Calculated properties

At the r²SCAN shifted to the HSE06 gap level, antiperovskite Mg3AsN in Pm-3m shows a refractive index at long wavelengths of 2.89, an electronic permittivity of 8.36, a refractive index at 589 nm of 3.26, an onset of direct absorption at 1 per μm of 2.32 eV, a calculated onset above band gap of 0.01 eV and an onset of direct absorption at 10 per μm of 2.74 eV.
At the r²SCAN+rVV10 shifted to the HSE06 gap level, rubidium holmium erbium telluride (Rb₃Ho₂ErTe₆) in C2/m, monoclinic shows a refractive index at long wavelengths of 2.46, an electronic permittivity of 6.08, a refractive index at 589 nm of 2.73, a birefringence at long wavelengths of 0.146, a birefringence at 589 nm of 0.257 and an onset of direct absorption at 1 per μm of 2.96 eV.
According to r²SCAN shifted to the HSE06 gap, radium cerium platinum oxide (Ra₂CePtO₆) in Fm3̄m, cubic has a refractive index at long wavelengths of 2.31, an electronic permittivity of 5.34, a refractive index at 589 nm of 2.43, a Abbe number of 13, an onset of direct absorption at 1 per μm of 3.31 eV and a calculated onset above band gap of 0.26 eV.
At the r²SCAN+rVV10 shifted to the HSE06 gap level, ZrBrCl2 in Amm2 shows a refractive index at long wavelengths of 2.96, an electronic permittivity of 8.76, a birefringence at long wavelengths of 2.395, a birefringence at 589 nm of 1.357, an onset of direct absorption at 1 per μm of 1.15 eV and a calculated onset above band gap of 0.18 eV.
According to r²SCAN shifted to the HSE06 gap+SOC, magnesium cadmium telluride (MgCd₇Te₈) in F4̄3m, cubic has a refractive index at long wavelengths of 2.63, an electronic permittivity of 6.90, a refractive index at 589 nm of 2.92, an onset of direct absorption at 1 per μm of 1.57 eV, a calculated onset above band gap of 0.07 eV and an onset of direct absorption at 10 per μm of 2.81 eV.
At the r²SCAN shifted to the HSE06 gap level, silver mercury gallium fluoride (AgHg₂GaF₈) in C2/m, monoclinic shows a refractive index at long wavelengths of 1.69, an electronic permittivity of 2.84, a refractive index at 589 nm of 1.81, a birefringence at long wavelengths of 0.130, a birefringence at 589 nm of 0.360 and an onset of direct absorption at 1 per μm of 2.04 eV.
At the r²SCAN+rVV10 shifted to the HSE06 gap level, barium calcium aluminum arsenide (Ba₂CaAl₂As₄) in C2/m, monoclinic shows a refractive index at long wavelengths of 3.03, an electronic permittivity of 9.18, a refractive index at 589 nm of 3.64, a birefringence at long wavelengths of 0.096, a birefringence at 589 nm of 0.637 and an onset of direct absorption at 1 per μm of 1.34 eV.
At the r²SCAN+rVV10 shifted to the HSE06 gap level, cesium scandium protactinium selenide (Cs₃Sc₃PaSe₈) in R3̄m, rhombohedral shows a refractive index at long wavelengths of 2.28, an electronic permittivity of 5.19, a refractive index at 589 nm of 2.38, a birefringence at long wavelengths of 0.155, a birefringence at 589 nm of 0.227 and an onset of direct absorption at 1 per μm of 1.86 eV.
At the r²SCAN+rVV10 shifted to the HSE06 gap level, RbLi2ScBr6 in R-3 shows a refractive index at long wavelengths of 1.74, an electronic permittivity of 3.02, a refractive index at 589 nm of 1.78, a birefringence at long wavelengths of 0.015, a birefringence at 589 nm of 0.019 and a Abbe number of 27.
At the r²SCAN+rVV10 shifted to the HSE06 gap level, Na₄SeS in I4₁/amd, tetragonal shows a refractive index at long wavelengths of 1.87, an electronic permittivity of 3.50, a refractive index at 589 nm of 1.95, a birefringence at long wavelengths of 0.000, a birefringence at 589 nm of 0.000 and a Abbe number of 14.
According to r²SCAN+rVV10 shifted to the HSE06 gap, Rb₂PuBr₄F₂ in C2/m, monoclinic has a refractive index at long wavelengths of 1.77, an electronic permittivity of 3.13, a refractive index at 589 nm of 1.83, a birefringence at long wavelengths of 0.158, a birefringence at 589 nm of 0.219 and an onset of direct absorption at 1 per μm of 2.51 eV.
According to r²SCAN shifted to the HSE06 gap, LiInW2O8 in C2/c has a refractive index at long wavelengths of 2.13, an electronic permittivity of 4.53, a refractive index at 589 nm of 2.19, a birefringence at long wavelengths of 0.093, a birefringence at 589 nm of 0.101 and a Abbe number of 28.
At the r²SCAN shifted to the HSE06 gap level, In₂NpSbO₈ in Cmmm, orthorhombic shows a refractive index at long wavelengths of 2.00, an electronic permittivity of 4.01, a refractive index at 589 nm of 2.05, a birefringence at long wavelengths of 0.196, a birefringence at 589 nm of 0.221 and a Abbe number of 29.
According to r²SCAN+U+rVV10 shifted to the HSE06 gap, TlMnICl2 in P21/m has a refractive index at long wavelengths of 2.02, an electronic permittivity of 4.09, a refractive index at 589 nm of 2.10, a birefringence at long wavelengths of 0.041, a birefringence at 589 nm of 0.062 and a Abbe number of 18.
According to r²SCAN+rVV10 shifted to the HSE06 gap, barium cadmium arsenide (Ba₂CdAs₂) in Cmc2₁, orthorhombic has a refractive index at long wavelengths of 3.06, an electronic permittivity of 9.37, a refractive index at 589 nm of 3.72, a birefringence at long wavelengths of 0.016, a birefringence at 589 nm of 0.264 and an onset of direct absorption at 1 per μm of 1.29 eV.
At the r²SCAN shifted to the HSE06 gap level, cesium titanium fluoride (CsTiF₅) in Immm, orthorhombic shows a refractive index at long wavelengths of 1.45, an electronic permittivity of 2.10, a refractive index at 589 nm of 1.46, a birefringence at long wavelengths of 0.073, a birefringence at 589 nm of 0.078 and a Abbe number of 50.
At the r²SCAN+U shifted to the HSE06 gap level, titanium oxide (Ti₈O₁₅) in P1, triclinic shows a refractive index at long wavelengths of 2.62, an electronic permittivity of 6.84, a refractive index at 589 nm of 2.14, a birefringence at long wavelengths of 0.439, a birefringence at 589 nm of 0.247 and an onset of direct absorption at 1 per μm of 1.26 eV.
At the r²SCAN shifted to the HSE06 gap level, K₂Ga₂O(PO₄)₂ in P1̄, triclinic shows a refractive index at long wavelengths of 1.56, an electronic permittivity of 2.44, a refractive index at 589 nm of 1.57, a birefringence at long wavelengths of 0.017, a birefringence at 589 nm of 0.018 and a Abbe number of 69.
At the r²SCAN shifted to the HSE06 gap level, CaBO2(OH) in P21 shows a refractive index at long wavelengths of 1.61, an electronic permittivity of 2.59, a refractive index at 589 nm of 1.62, a birefringence at long wavelengths of 0.093, a birefringence at 589 nm of 0.096 and a Abbe number of 70. In experiments on CaBO2(OH) (sibirskite, P21/c), the refractive index is 1.658 (at 589 nm, greatest principal value).
At the r²SCAN+rVV10 shifted to the HSE06 gap level, KMgPO₄·6H₂O in Pmn2₁, orthorhombic shows a refractive index at long wavelengths of 1.49, an electronic permittivity of 2.21, a refractive index at 589 nm of 1.49, a birefringence at long wavelengths of 0.004, a birefringence at 589 nm of 0.004 and a Abbe number of 84.
At the r²SCAN+rVV10 shifted to the HSE06 gap level, calcium bismuth telluride (Ca₃Bi₂Te₆) in R3̄m, rhombohedral shows a refractive index at long wavelengths of 3.39, an electronic permittivity of 11.5, a refractive index at 589 nm of 4.52, a birefringence at long wavelengths of 0.168, a birefringence at 589 nm of 0.708 and an onset of direct absorption at 1 per μm of 1.60 eV.
According to r²SCAN shifted to the HSE06 gap, Ba2AgSbO6 in I4/m has a refractive index at long wavelengths of 2.53, an electronic permittivity of 6.41, a refractive index at 589 nm of 3.62, a birefringence at long wavelengths of 0.508, a birefringence at 589 nm of 0.544 and an onset of direct absorption at 1 per μm of 2.04 eV.
At the r²SCAN+rVV10 shifted to the HSE06 gap level, C₆H₇IO₃ in P2₁, monoclinic shows a refractive index at long wavelengths of 1.82, an electronic permittivity of 3.32, a refractive index at 589 nm of 1.89, a birefringence at long wavelengths of 0.416, a birefringence at 589 nm of 0.519 and a Abbe number of 15.
At the r²SCAN shifted to the HSE06 gap level, nitratine (NaNO₃) in R3̄c, rhombohedral shows a refractive index at long wavelengths of 1.56, an electronic permittivity of 2.43, a refractive index at 589 nm of 1.58, a birefringence at long wavelengths of 0.309, a birefringence at 589 nm of 0.331 and a Abbe number of 40. When it is measured, the refractive index is 1.5 (nitratine, at 589 nm, mean refractive index) and the size of the birefringence is 0.251 (soda-niter, single crystal, at 589 nm).